- tetragonal Sc₂Ni₂Sn (space group P4/mbm), neutral V_Sn, 30-atom cell, μi = μi(pure element): PET-OMat-S (machine-learned potential) energy of formation 2.70 eV
- (112̄0) rhombohedral Sn₂SbCl surface (space group R3̄m), d_slab = 9.0 Å: PBE (remark: doubtful: the gap is so narrow that the bands may be crossed or inverted) calculated lowest direct bandgap 0.184 eV
- B2 LaZn: PET-MAD-S 1.6 (machine-learned potential) modulus of rigidity (Hill average) 14.91 GPa, modulus of elasticity (Hill average) 40.10 GPa, elastic stiffness coefficient c11 54.36 GPa, elastic stiffness coefficient c12 37.39 GPa, elastic stiffness coefficient c44 21.74 GPa, VRH Poisson's ratio 0.345
- PtAgCuZn (space group Pmm2): optB86b-vdW density of states N(E) averaged over approximately EF ± 0.2 eV 0.295 states/eV per atom, mean carrier speed at the Fermi energy 8.621 10⁵ m/s
- TiZrNTe₂, vanadium-on-zirconium substitution in a sheet, substitution level 1/7: PET-OMAD-S (machine-learned potential) ΔE_sub 1.53 eV
- trigonal Pb₂Sb₃AsO₁₂ (space group P312): SevenNet-l3i5 (machine-learned potential) ΔHf -1.38 eV per atom
- rhombohedral Zr₆CN₃ (space group R3), O_N (site 3 of 3), substitution level 1/12: r²SCAN density of states N(E) averaged over approximately EF ± 0.4 eV 0.494 states/eV per atom
- trigonal Si₃H (space group P3̄m1), sheet, 2-layer slab: LDA E_vac − E_VBM 4.71 eV